First-principles data

| Formula | Symmetry | Case | Theory | Relative energy ΔE_LDA with respect to the trial's reported lower-energy structure [meV per atom] |
|---|---|---|---|---|
| LuLiO2 | P2_1/c, monoclinic | compare: structure | LDA against the same structure | 18 |
| Pt2Sc3 | R-3, rhombohedral | compare: structure | LDA against the same structure | 32 |
| cotunnite hafnia | - | compare: structure | LDA against the same structure | 67 |
| LuPt2In | Fm-3m | compare: structure | LDA against the same structure | 25 |
| NiAl (nickel monoaluminide) | P2_13, cubic | compare: structure | LDA against the same structure | 28 |
| SnPd2Gd | Fm-3m, cubic | compare: structure | LDA against the same structure | 33 |
| c-boron nitride | - | compare: structure | LDA against the same structure | -61 |
| KInO2 | I-42d | compare: structure | LDA against the same structure | 135 |
| Co3O4 (tricobalt tetroxide) | Cmmm, orthorhombic | compare: structure | LDA against the same structure | 35 |
| NiHfGe | Pnma, orthorhombic | compare: structure | LDA against the same structure | 3 |
| ZnPd2Zr | Fm-3m, cubic | compare: structure | LDA against the same structure | 52 |
| LiF (lithium fluoride) | P4_2/mnm, tetragonal | compare: structure | LDA against the same structure | 60 |